{"formula": "RhCd2", "sg": "P4/mmm", "case": "(001)-plane biaxial strain: +1.6%, cell clamped out of plane", "xc": "WC", "frequency of the lowest Γ-point optical mode (negative values denote imaginary frequencies) [1/cm]": 83.12}
{"formula": "Ga2AlAs3", "sg": "Cm", "xc": "MACE-MPA-0 (machine-learned potential)", "frequency of the lowest Γ-point optical mode (negative values denote imaginary frequencies) [1/cm]": 56.37}